DFT results

## ZrRh3Zn2 (10-10) surface [P-3m1], 7.5 Å thick
HSE06 results
calculated electronic band gap: 0.0 eV

## ordered In0.5GaAl0.5S3 [C2/c], neutral indium antisite on the aluminum site (In_Al), 40-site supercell, all Δμ = 0 relative to the elemental phases
SG4 results
remark: doubtful: it includes the strain energy of another functional's geometry
defect formation energy: 1.1 eV

## CaRhZn (010) surface [Pnma], 8.7 Å thick
r2SCAN results
work function: 3.4 eV

## L12 TiAl3 [Pm-3m], Ru substituting for Ti, 25% Ru
HSE06 results
mean density of states in a window of roughly ±0.4 eV centred on EF: 0.352 states/eV per atom